First-principles data

SevenNet-0 (machine-learned potential) gives Pb5Mg (No. 189) a lowest optical phonon at the zone centre (negative if imaginary) of 22.66 cm⁻¹.
PBEsol gives Mg4Te3O (P-43m) a lowest optical phonon at the zone centre (negative if imaginary) of 46.97 cm⁻¹.